DFT results

r2SCAN with HSE06 band edges predicts that the point defect Se(Zn) in Zn8TeSe7 (F-43m) (16e position (0.13, 0.13, 0.13), grown under conditions most conducive to this defect) has a ΔEf(q = +2) with the Fermi energy at the VBM of 1.88 eV, a ΔEf(q = +1) with the Fermi energy at the VBM of 2.10 eV, a ΔEf(q = 0) with the Fermi energy at the VBM of 2.59 eV, a ΔEf(q = -1) with the Fermi energy at the VBM of 4.31 eV and a ΔEf(q = -2) with the Fermi energy at the VBM of 6.04 eV.
r2SCAN with HSE06 band edges gives the point defect V(Zn) in Zn4P6ON12 (I-43m) a zero-phonon line energy E_ZPL for capture of an electron by the defect with charge -1 of 3.12 eV, a lattice reorganization energy λ (e⁻ capture, initial q = -1) of 0.80 eV, an average phonon energy for electron capture in charge state -1 of 98 meV, a lower bound on the Huang–Rhys factor S for electron capture in charge state -1 of 8.2, a classical nonradiative multiphonon (NMP) barrier for electron capture in charge state -1 of 1.67 eV and an emission peak energy for radiative electron capture in charge state -1 of 2.31 eV.
r2SCAN predicts that a randomly mixed alloy of Fe0.75Mn0.25Al6 (Cmcm) has an average iron–aluminum nearest-neighbour (NN) separation of 2.52 Å and an average manganese–aluminum nearest-neighbour (NN) separation of 2.53 Å.
r2SCAN predicts that RbCuO(110) (I4/mmm) (terminated by 2 Rb over CuO2, from the bulk band edges) has a valence band maximum below the vacuum level of 2.45 eV.
r2SCAN gives LaInF6(100) (Fm-3m) (terminated by F over LaInF4) a perpendicular relaxation of the outermost fluorine atoms away from the slab's central plane of -0.05 Å.
r2SCAN predicts that the point defect V(Ru)× in marcasite-type ruthenium ditelluride (ruthenium-rich environment) has an E_f of 2.07 eV.
r2SCAN gives a neutral Fe vacancy in bcc Fe (Im-3m) (Fe-rich) an unrelaxed E_form of 2.66 eV and a change in total magnetic moment of -1.5 μB.
r2SCAN+U gives SrAg2MnV2O8(110) (C2/c) (terminated by O (out of AgVO2) over O, AgO, V, AgVO (out of AgVO2) and O, from the bulk band edges) a conduction band minimum below the vacuum level of 4.61 eV.